Compound, System, Method, Remark, Result
amorphous In-Ga-Zn oxide (In:Ga:Zn = 4:2:3), "O atom (neighbours Zn at 2.00 Å (which has 5 O), In at 2.10 Å (4 O), In at 2.30 Å (5 O), In at 2.31 Å (5 O); 2.6 Å from the defect) at an O vacancy (charge 0; the missing O was bonded to 1 In, 1 Ga and 1 Zn; nearest metals Ga at 1.6 Å, Zn at 1.7 Å, In at 2.3 Å, In at 3.0 Å and Zn at 3.1 Å), 1 eV broadening, energy scale calibrated to ZnO's measured peak", LAK with a full core hole on r²SCAN geometries, not checked against measurements; a learned potential made the glass, O K-edge absorption intensity at the top of peak 1 of 3 (as a cross section) 1.16 Mb; maximum cross-section σ_max of O K-edge absorption peak 2 of 3 0.67 Mb; photoabsorption cross-section σ at the 3rd of 3 O K-edge peaks 0.45 Mb
a-In–Ga–Zn–O with cation ratio In:Ga:Zn = 5:1:3, "O atom (of a hydroxyl; neighbours In at 2.21 Å (which has 6 O), In at 2.25 Å (5 O), In at 2.37 Å (6 O); H at 1.000 Å; 1.0 Å from the defect) at interstitial H (charge +1; as a hydroxyl; nearest metals Zn at 2.3 Å, In at 2.6 Å, In at 2.7 Å, In at 2.8 Å and In at 2.9 Å), convolved with a 1 eV broadening function, energies calibrated on the observed peak of ZnO", LAK with a full core hole on r²SCAN geometries, not checked against measurements; a learned potential made the glass, O K-edge absorption intensity at the top of peak 1 of 3 (as a cross section) 0.78 Mb; maximum cross-section σ_max of O K-edge absorption peak 2 of 3 0.76 Mb; photoabsorption cross-section σ at the 3rd of 3 O K-edge peaks 1.03 Mb
a-In–Ga–Zn–O with cation ratio In:Ga:Zn = 1:1:2, "O atom (neighbours Ga at 1.85 Å (which has 4 O), Zn at 1.96 Å (4 O), Zn at 2.06 Å (4 O), In at 2.27 Å (6 O); 2.86 Å from the defect) at an O vacancy (charge +2; the missing O was bonded to 1 In, 1 Ga and 2 Zn; nearest metals Zn at 2.4 Å, In at 2.4 Å, Zn at 2.6 Å, Ga at 2.8 Å and Ga at 3.6 Å), convolved with a 1 eV broadening function, energies calibrated on the observed peak of ZnO", r²SCAN with a full core hole, not checked against measurements; a learned potential made the glass; includes a lasting rearrangement of the glass, O K-edge absorption intensity at the top of peak 1 of 4 (as a cross section) 0.81 Mb; maximum cross-section σ_max of O K-edge absorption peak 2 of 4 0.93 Mb; photoabsorption cross-section σ at the 3rd of 4 O K-edge peaks 0.89 Mb; photoabsorption cross-section σ at O K-edge peak 4 of 4 0.49 Mb
a-In–Ga–Zn–O with cation ratio In:Ga:Zn = 2:1:1, "O atom (neighbours In at 2.08 Å (which has 5 O), In at 2.11 Å (6 O), In at 2.14 Å (5 O)), melt-quench model no. 1, without defects, 1 eV smearing, energy calibration from the experimental ZnO peak position", r²SCAN with a full core hole, not checked against measurements; a learned potential made the glass, O K-edge absorption intensity at the top of peak 1 of 2 (as a cross section) 1.21 Mb; maximum cross-section σ_max of O K-edge absorption peak 2 of 2 0.56 Mb
a-In–Ga–Zn–O with cation ratio In:Ga:Zn = 1:2:1, "O atom (neighbours Ga at 1.84 Å (which has 4 O), Zn at 1.95 Å (4 O), Ga at 1.98 Å (5 O)), melt-quench model no. 4, without defects, 1 eV smearing, energy calibration from the experimental ZnO peak position", LAK with a full core hole on r²SCAN geometries, not checked against measurements; a learned potential made the glass, O K-edge absorption intensity at the top of peak 1 of 4 (as a cross section) 1.36 Mb; maximum cross-section σ_max of O K-edge absorption peak 2 of 4 0.56 Mb; photoabsorption cross-section σ at the 3rd of 4 O K-edge peaks 0.61 Mb; photoabsorption cross-section σ at O K-edge peak 4 of 4 0.38 Mb
a-In–Ga–Zn–O with cation ratio In:Ga:Zn = 1:3:2, "O atom (neighbours Ga at 1.82 Å (which has 4 O), Zn at 1.87 Å (4 O), Ga at 1.88 Å (3 O); 3.06 Å from the defect) at an O vacancy (charge 0; the missing O was bonded to 3 Ga; nearest metals Ga at 1.4 Å, Ga at 1.7 Å, Ga at 1.9 Å, Zn at 3.5 Å and Zn at 3.5 Å), convolved with a 1 eV broadening function, energies calibrated on the observed peak of ZnO", LAK with a full core hole on r²SCAN geometries, not checked against measurements; a learned potential made the glass, O K-edge absorption intensity at the top of peak 1 of 2 (as a cross section) 1.06 Mb; maximum cross-section σ_max of O K-edge absorption peak 2 of 2 1.06 Mb
a-In–Ga–Zn–O with cation ratio In:Ga:Zn = 3:1:1, "O atom (neighbours Zn at 1.96 Å (which has 4 O), Zn at 2.06 Å (5 O), In at 2.08 Å (5 O), Zn at 2.14 Å (4 O)), melt-quench model no. 4, without defects, 1 eV smearing, energy calibration from the experimental ZnO peak position", r²SCAN with a full core hole, not checked against measurements; a learned potential made the glass, O K-edge absorption intensity at the top of peak 1 of 4 (as a cross section) 0.86 Mb; maximum cross-section σ_max of O K-edge absorption peak 2 of 4 0.77 Mb; photoabsorption cross-section σ at the 3rd of 4 O K-edge peaks 0.54 Mb; photoabsorption cross-section σ at O K-edge peak 4 of 4 0.42 Mb
amorphous In2O3, "O atom (neighbours In at 2.07 Å (which has 5 O), In at 2.08 Å (6 O), In at 2.14 Å (6 O)), defect-free, quenched sample 2, 1 eV broadening, energy scale calibrated to ZnO's measured peak", r²SCAN with half a core hole, not checked against measurements; a learned potential made the glass, O K-edge absorption intensity at the top of peak 1 of 2 (as a cross section) 0.84 Mb; maximum cross-section σ_max of O K-edge absorption peak 2 of 2 1.22 Mb
a-InGaZnO4 model prepared by cooling at 270 K/ps, "mean spectrum of 8 random O atoms, melt-quench model no. 3, without defects, 1 eV smearing, energy calibration from the experimental ZnO peak position", LAK with a full core hole on r²SCAN geometries, not checked against measurements; a learned potential made the glass, O K-edge XANES peak cross-section (only peak) 0.87 Mb
amorphous In-Ga-Zn oxide (In:Ga:Zn = 10:1:1), "O atom (neighbours In at 2.16 Å (which has 6 O), In at 2.19 Å (5 O), In at 2.21 Å (5 O), In at 2.41 Å (6 O); 1.77 Å from the defect) at an O vacancy (charge +2; the missing O was bonded to 3 In; nearest metals In at 1.7 Å, In at 2.3 Å, In at 2.4 Å, In at 3.1 Å and In at 3.3 Å), 1 eV broadening, energy scale calibrated to ZnO's measured peak", r²SCAN with a full core hole, not checked against measurements; a learned potential made the glass; includes a lasting rearrangement of the glass, O K-edge absorption intensity at the top of peak 1 of 2 (as a cross section) 1.25 Mb; maximum cross-section σ_max of O K-edge absorption peak 2 of 2 0.69 Mb
amorphous In-Ga-Zn oxide (In:Ga:Zn = 1:1:4), "O atom (neighbours Ga at 1.79 Å (which has 4 O), Zn at 1.93 Å (4 O), Zn at 1.94 Å (4 O); 3.59 Å from the defect) at an O vacancy (charge +2; the missing O was bonded to 1 In, 1 Ga and 2 Zn; nearest metals Ga at 2.0 Å, Zn at 2.1 Å, Zn at 2.6 Å, In at 2.7 Å and Zn at 3.2 Å), 1 eV broadening, energy scale calibrated to ZnO's measured peak", r²SCAN with a full core hole, not checked against measurements; a learned potential made the glass; includes a lasting rearrangement of the glass, O K-edge absorption intensity at the top of peak 1 of 3 (as a cross section) 0.67 Mb; maximum cross-section σ_max of O K-edge absorption peak 2 of 3 1.13 Mb; photoabsorption cross-section σ at the 3rd of 3 O K-edge peaks 0.43 Mb
a-In–Ga–Zn–O with cation ratio In:Ga:Zn = 5:1:6, "O atom (neighbours Zn at 1.94 Å (which has 3 O), In at 2.09 Å (6 O), In at 2.16 Å (6 O); 3.1 Å from the defect) at an O vacancy (charge 0; the missing O was bonded to 1 In, 1 Ga and 1 Zn; nearest metals Zn at 1.5 Å, Ga at 1.7 Å, In at 2.7 Å, Zn at 3.2 Å and Zn at 3.4 Å), convolved with a 1 eV broadening function, energies calibrated on the observed peak of ZnO", r²SCAN with a full core hole, not checked against measurements; a learned potential made the glass; it may ionize in a larger cell, O K-edge absorption intensity at the top of peak 1 of 5 (as a cross section) 0.73 Mb; maximum cross-section σ_max of O K-edge absorption peak 2 of 5 0.67 Mb; photoabsorption cross-section σ at the 3rd of 5 O K-edge peaks 0.85 Mb; photoabsorption cross-section σ at O K-edge peak 4 of 5 0.85 Mb; photoabsorption cross-section σ at O K-edge peak 5 of 5 0.36 Mb